First-principles data

Calculations on Mn_Mo in Mo(111) (site depth 0.7 Å) with rev-vdW-DF2 yield a height of Mn above the clean surface's top atoms of -0.92 Å, a displacement of Mn from the lattice site of 0.19 Å, a distance from Mn to the nearest Mo of 2.46 Å, a Bader charge of Mn of -0.24 e, a change in the slab's magnetic moment of 0.1 μB and a largest displacement of a host atom of 0.14 Å.